Simulation summary

Compound & Symmetry & System & Functional & Remark & Result \\
\hline
lanthanum tin selenide La₂SnSe₄ & C2/m & at the lattice parameters of Y₂SnSe₄ & DFT (PBEsol) & without LO-TO splitting & highest phonon wavenumber at q = 0 (without LO–TO splitting) 203 cm-1 \\
boron antimonide & P4₂/mnm & - & HSE06 hybrid DFT & - & theoretical band gap 1.13 eV \\
La₂NiSn intermetallic & R3m & - & DFT-LDA & - & density of states within about 0.2 eV of the Fermi energy 0.457 states/eV per atom; ⟨vF⟩ 3.637 10⁵ m/s \\
TiRh₂Sn intermetallic & I4/mmm & - & MS1 & - & volume 15.4 Å^3/atom \\
Au₈MnCu₃ intermetallic & C2/m & - & SevenNet-0 (machine-learned potential) & - & volume 16.3 Å^3/atom \\
tungsten & P6/mmm & - & DFT (PBEsol) & without LO-TO splitting & highest phonon wavenumber at q = 0 (without LO–TO splitting) 172 cm-1 \\
cesium rubidium gallium fluoride Cs₂RbGaF₆ & R3̄ & - & r2SCAN meta-GGA & doubtful & elastic Debye temperature θD 238.6 K \\
Ti₂SiGe₃ & Cm & - & DFT-LDA & - & density of states within about 0.2 eV of the Fermi energy 0.567 states/eV per atom \\
lanthanum rhodium zinc germanide LaRhZnGe₂ & I4̄m2 & - & rSCAN & doubtful: it includes the strain energy of another functional's geometry & E_form -0.73 eV atom⁻¹ \\
strontium calcium arsenide SrCa₂As₂ & P3̄m1 & (0001) biaxial strain, ε = +2.4% & r2SCAN+D3(BJ)-ATM & - & volume 30.6 Å^3/atom \\
TiHfMoSi6 & P2 & - & r2SCAN+SOC & - & density of states within about 0.2 eV of the Fermi energy 0.248 states/eV per atom \\
ZrSi₃CGe₃ & Amm2 & - & PET-OMAD-S (machine-learned potential) & - & volume 16.2 Å^3/atom \\
zirconium tantalum vanadium germanide ZrTaV₂Ge₂ & P4mm & - & DFT-LDA & - & density of states within about 0.2 eV of the Fermi energy 0.443 states/eV per atom \\
thallium indium sulfide TlInS & Cmcm & (001) biaxial strain, ε = -2.4% & DFT (PBEsol) & without LO-TO splitting & highest phonon wavenumber at q = 0 (without LO–TO splitting) 213 cm-1 \\
Nb3Fe & Fm-3m & - & DFT (PBEsol) & without LO-TO splitting & highest phonon wavenumber at q = 0 (without LO–TO splitting) 236 cm-1 \\
alpha-cadmium sulphate & - & - & HSE06 hybrid DFT & - & theoretical band gap 5.25 eV \\